Computed values

| Crystal | Space group | Case | Theory | DOS near EF (about ±0.4 eV) [states/eV per atom] |
|---|---|---|---|---|
| HfTi2Nb2N5 | No. 12 | - | DFT-PBE | 0.406 |
| orthorhombic palladium monosilicide | - | - | DFT (LDA) | 0.263 |
| HfTi3C2N2 | No. 6 | vanadium-on-Ti substitution (site 3 of 3), substituted fraction x = 1/12 | DFT-PBE | 0.335 |
| GaAlNAs | No. 160 | Te_{As} defect, substituted fraction x = 1/7 | DFT-PBE | 0.131 |